Calculations on a freestanding sheet of AlCuAsI (biaxial strain ε_∥ = +1.2%) with PET-OMat-S (machine-learned potential) yield an E_strain of 1.810 meV per atom and an avg. in-plane σ_2D (tension > 0) of 0.678 N/m.

Calculations on Ga3InAl2Sb6 in P31m, no. 157 ((0001) plane strained biaxially by +1.2%) with DFT-PBEsol yield a cell length a of 7.656 Å, a lattice parameter c of 7.170 Å, a volumetric mass density of 5.058 g/cc, a mean nearest-neighbour distance of 2.683 Å, a minimum distance from Sb to its nearest neighbors of 2.663 Å and a longest center-to-vertex distance in the Sb coordination polyhedron of 2.819 Å.